Computed values

(101)-oriented PbSn2O6 surface (space group P42/mnm) | r2SCAN+rVV10 | E_surf 1.66 J/m2
Ag3Te2 (space group P4/nmm), (113) surface | r²SCAN (remark: perhaps lowered by a distortion) | E_surf 0.22 J/m2